According to PBE, the (100) Ru₃Co surface (Imm2, orthorhombic) (8.0 Å thick film) has a magnetic moment of 0.3 μB/atom.
At the LDA level, the (112̄0) CoCu surface (P6̄m2, hexagonal) (7.4 Å thick film) shows a magnetic moment of 0.8 μB/atom.
At the PBE level, the (100) RuCoGeSi surface (P2₁, monoclinic) (4.6 Å thick film) shows a magnetic moment of 0.1 μB/atom.
At the LDA (VWN) level, the (111) VPt₃ surface (Pm3̄m, cubic) (6.8 Å thick film) shows a magnetic moment of 0.2 μB/atom.
At the WC level, the (112̄0) VSe surface (P6₃/mmc, hexagonal) (7.3 Å thick film) (remark: not the ground state) shows a magnetic moment of 1.0 μB/atom.
At the PBE level, a (100) film of NbMnGe₄ (~8 Å slab cut parallel to {001} of the tetragonal parent structure, with Sn occupying the outermost Ge sites) shows a magnetic moment of 0.3 μB/atom.
According to LDA, a sheet of CdCl2-type CoCl₂ (R3̄m, rhombohedral) (3-layer-thick film) has a magnetic moment of 1.0 μB/atom.
According to PBE, the (100) BaMnCoAs₂ surface (I4̄m2, tetragonal) (6.0 Å thick film) has a magnetic moment of 0.7 μB/atom.